We ran DFT-PBEsol on Hf₃NbAl₂C₂ in P3m1, No. 156 and found that its lowest zone-center optical phonon frequency (negative if imaginary) is 59.40 cm-1. We ran r2SCAN0 on a neutral vacant H site in Rb₂ZnAsH in P2₁/m, No. 11 (periodic cell with 30 atoms) and found that its computed HOMO-LUMO gap is 1.699 eV, its total magnetization of the cell is 1 Bohr magnetons and its maximum spin magnetic moment on a single atom is 0.082 Bohr magnetons. We ran DFT-HSE06 on Pb₈SeS₅Te₂ in Fmm2, No. 42 and found that its mass density is 7.601 g/cm³, its nearest-neighbor distance averaged over all atoms is 2.934 Å, its lattice constant a is 8.631 Å, its lattice parameter b is 12.28 Å, its lattice constant c is 17.74 Å and its average distance between Se and its 6 nearest neighbours is 3.055 Å. When a Zn dopant on an Al site in Ca₂LaAlN in P2/m, No. 10 (1 in every 6 substituted) is calculated with DFT-r2SCAN, the substitution energy E_sub is 0.34 eV. We ran DFT-PBEsol on a (110) film of BeSnSb2 (about 11 Å thick (on the ordered crystal's own axes), with As for the outermost Sb) and found that its nearest-neighbor distance averaged over all atoms is 2.437 Å, its thickness t measured between outermost atomic centres is 8.608 Å and its substituent–host nearest-neighbor distance in the film is 2.258 Å. We ran SevenNet-l3i5 (machine-learned potential) on a Cl dopant on an O site in La₅Si₃O in P6₃/mcm, No. 193 (1 in every 4 substituted) and found that its substitution energy E_sub is 2.05 eV. When the (100) PdAuAgIn surface in I4̄m2, No. 119 (4.2-Å-thick slab) is calculated with DFT-r2SCAN, the workfunction is 4.43 eV. We ran DFT-PBEsol on a neutral Co-on-V antisite in V2Co2Au in P4/mbm (30-atom cell) and found that its density of states within about 0.4 eV of the Fermi energy is 0.979 states/eV per atom, its spin polarization P close to the Fermi level is -2.09 %, its total magnetization of the cell is 1.486 Bohr magnetons and its maximum spin magnetic moment on a single atom is 1.101 Bohr magnetons. We ran DFT-PBEsol on a neutral vacant Ga site (site 3 of 3) in Sc₄PdGa₃ in Pmm2, No. 25 (32-atom supercell, referenced to the pure elements) and found that its defect formation energy is 2.17 eV. We ran DFT-r2SCAN on a Ca dopant on a Mg site (4-fold site) in Mg₆YAg₄ in P6̄m2, No. 187 (1 in every 18 substituted) and found that its lattice constant a is 8.630 Å, its lattice constant c is 3.671 Å, its doped-site bond distance d_avg, averaged over the 4 nearest neighbours is 2.925 Å and its change in average atomic volume is 2.006 %. When Co substituting for Cu in MgHfNiCu in F-43m (1 in 8) is calculated with mBEEF (remark: doubtful: it includes the strain energy of another functional's geometry), the substitution energy E_sub is -0.22 eV. When KLiMgO2 in C2/m is calculated with rMGGAC (remark: doubtful), the hole effective mass mh* harmonically averaged over directions is 3.025 m0.